Within r2SCAN meta-GGA, tetragonal RhPtAl2 in No. 123 is found to have a crystal density of 10.59 g cm⁻³, a cohesive energy Ec of 5.66 eV per atom and a N(EF) of 0.236 per eV per atom.

monoclinic (HClO)2(Cl2) in No. 14 was studied in PBE+D3, where its crystal density equals 1.80 g cm⁻³.